Computed values

Compound  Symmetry  Case  Method  Remark  Result
La2PtZnSi2  P-6m2  -  MS2  doubtful: it includes the strain energy of another functional's geometry  energy of formation -0.81 eV per atom
B₄GaP₄Sb  I4̄  -  DFT-PBEsol  -  elastic constant C13 78.67 GPa; elastic constant C33 250.7 GPa; elastic constant C44 133.8 GPa; Poisson's ratio (Hill average) 0.175; Vickers hardness (empirical estimate) 16.84 GPa; longitudinal speed of sound in a polycrystal 8.184 km/s
Co₂In₃Ni  P4/mmm  -  DFT-PBEsol  -  density of states within about 0.4 eV of the Fermi level 0.705 states/eV per atom; spin polarisation near the Fermi level -11.20 %; highest zone-centre vibration of the computed cell 218.5 cm⁻¹; largest spin moment on one atom 0.615 μB
CsLiGeF6  P312  +3% biaxial strain in the (0001) plane, other dimensions held  SevenNet-l3i5 (machine-learned potential)  without LO-TO splitting  top optical phonon 554 cm⁻¹
AgLiO₄Sr₂  P4/mmm  +3% strain along the [001] axis, no transverse cell relaxation  r2SCAN+rVV10  -  energy relative to the unstrained cell 6.348 meV/atom; uniaxial stress, positive in tension 4.856 GPa
Ca₂IO₆Tl  R3  -  MACE-MPA-0 (machine-learned potential)  -  lowest optical phonon at the zone centre (negative if imaginary) 71.17 cm⁻¹
O₂PdRh  R3̄m  -3% uniaxial strain parallel to [112̄0]  DFT-PBEsol  -  volume 11.7 Å³ per atom
C15 LaRh₂  -  -  rVV10  -  density of states within about 0.2 eV of the Fermi level 0.581 states/eV per atom
Ge₇SiSn₂  P1  -  MACE-MPA-0 (machine-learned potential)  -  volume 25.0 Å³ per atom
Na₂S₂ScSe₂Y  P2/m  -  r2SCAN+D3(BJ)  doubtful: it includes the strain energy of another functional's geometry  energy of formation -2.05 eV per atom
CaLa₂O₆Zr  R3  -  SevenNet-l3i5 (machine-learned potential)  -  energy of formation -3.34 eV per atom
Zn3CuO4  Pm-3m  -  rVV10  -  density of states within about 0.4 eV of the Fermi level 0.199 states/eV per atom; shear modulus (Hill average) 55.36 GPa; Young's modulus (Hill average) 149.6 GPa; highest zone-centre vibration of the computed cell 429.8 cm⁻¹; Poisson's ratio (Hill average) 0.351; longitudinal speed of sound in a polycrystal 6.035 km/s